First-principles data

1. rutile TiO2 [P42/mnm], Cr atom occupying a Ti lattice site (Cr_Ti): DFT-HSE06 (remark: a charge may not be stable; this method missed its lab check on levels) photoluminescence linewidth at room temperature for recombination of a conduction-band electron with the defect in charge state 0 0.67 eV
2. ScAl7N8 [Cm], Co on Al's site, an ordered alloy, on the 2a site with 4 N neighbours at a mean 1.91 Å: DD-RSH-CAM (remark: this method missed its lab check on levels) photoluminescence linewidth at room temperature for recombination of a conduction-band electron with the defect in charge state 0 0.63 eV
3. α-AlF3 [R-3c], N on F's site: DD-RSH-CAM photoluminescence linewidth at room temperature for recombination of a conduction-band electron with the defect in charge state +1 1.18 eV
4. 4H-SiC [P63mc], interstitial Mn: DFT-HSE06 (remark: a lower state may be missing; a charge may not be stable; this method missed its lab check on levels) luminescence band width at room temperature for capture of a hole by the defect with charge -1 0.44 eV